r2SCAN predicts that TaW5Mo3 in P-1 has a DOS(EF) (with SOC) of 0.37 per eV per atom.
HSE06 gives triclinic C7H11NO8Sr in P-1, triclinic a computed electronic band gap of 4.85 eV.
r2SCAN predicts that tetragonal ThRh2Si2 in I4/mmm, tetragonal has a wavelength of the dip in R(λ) of 480 nm and a minimum reflectance of the dip of 42 %.
r2SCAN gives orthorhombic La6Zn5Si in Cmmm, orthorhombic a ρλ product along the least favorable axis of 31.7 ×10⁻¹⁶ Ω m².
r2SCAN predicts that hexagonal Ca2IrZn3 in P6_3/mmc, hexagonal has a C_abs/V of a small sphere in water (400–700 nm) of 22 μm²/μm³ and a C_abs/V of a small sphere in water (700–1350 nm) of 5.2 μm²/μm³.
r²SCAN+rVV10 predicts that triclinic C30H40CoN6 in P-1, triclinic has a computed electronic band gap of 1.68 eV.
r2SCAN predicts that tetragonal Ag2ZnO2 in P4_32_12, tetragonal has an electron eff. mass (ab plane) of 0.52 m₀ and an electron effective mass along the c axis of 0.37 m₀.
r2SCAN gives tetragonal Ca2Ir3CuSi4 in P-4m2, tetragonal a mean Bader atomic volume of calcium of 12.5 Å3, a mean Bader atomic volume of iridium of 26.0 Å3, a mean Bader atomic volume of copper of 14.0 Å3 and a mean Bader atomic volume of silicon of 12.4 Å3.